We ran rev-vdW-DF2 on the CH3C(O)O + O → CH2C(O)O + OH reaction with all species adsorbed on Ir(111) and found that its C–H distance in the transition state, breaking bond is 2.17 Å, its transition-state H–O distance for the bond being formed is 1.00 Å, its magnitude of the imaginary vibrational wavenumber at the saddle point, slab kept rigid is 69 cm^-1, its q_ads(TS), net Bader charge is -1.20 e and its zero-point energy correction to the forward activation energy is -0.08 eV.

When the reaction CH* + O* → OH* + C* on Mo(111) is calculated with rev-vdW-DF2, the C–H distance in the transition state, breaking bond is 1.40 Å, the transition-state H–O distance for the bond being formed is 1.28 Å, the magnitude of the imaginary vibrational wavenumber at the saddle point, slab kept rigid is 1444 cm^-1, the q_ads(TS), net Bader charge is -1.92 e and the zero-point energy correction to the forward activation energy is -0.10 eV.

When the CH3NC(CH3)N + O → CH3C(N)NCH2 + OH reaction with all species adsorbed on Cu(111) is calculated with rev-vdW-DF2, the C–H distance in the transition state, breaking bond is 1.42 Å, the transition-state H–O distance for the bond being formed is 1.19 Å, the magnitude of the imaginary vibrational wavenumber at the saddle point, slab kept rigid is 1405 cm^-1, the q_ads(TS), net Bader charge is -1.53 e and the zero-point energy correction to the forward activation energy is -0.16 eV.

We ran rev-vdW-DF2 on the H-transfer step from adsorbed CH3OH to the Ru(0001) surface, CH3OH* → CH2OH* + H* and found that its C–H distance in the transition state, breaking bond is 1.50 Å, its magnitude of the imaginary vibrational wavenumber at the saddle point, slab kept rigid is 958 cm^-1, its q_ads(TS), net Bader charge is -0.12 e and its zero-point energy correction to the forward activation energy is -0.17 eV.

When the reaction Rh(cod)(Cp)* → Rh(cyclo[CCH2CH2CHCHCH2CH2CH])(Cp)* + H* on Rh(211) (cod: 1,5-cyclooctadiene) is calculated with rev-vdW-DF2, the C–H distance in the transition state, breaking bond is 1.56 Å, the magnitude of the imaginary vibrational wavenumber at the saddle point, slab kept rigid is 741 cm^-1, the q_ads(TS), net Bader charge is -0.15 e and the zero-point energy correction to the forward activation energy is -0.11 eV.

We ran rev-vdW-DF2 on the CH3NC(CH3)NCH2 + O → CH3NC(CH3)NCH + OH reaction with all species adsorbed on Co(0001) and found that its C–H distance in the transition state, breaking bond is 1.45 Å, its transition-state H–O distance for the bond being formed is 1.26 Å, its magnitude of the imaginary vibrational wavenumber at the saddle point, slab kept rigid is 1499 cm^-1, its q_ads(TS), net Bader charge is -1.38 e and its zero-point energy correction to the forward activation energy is -0.14 eV.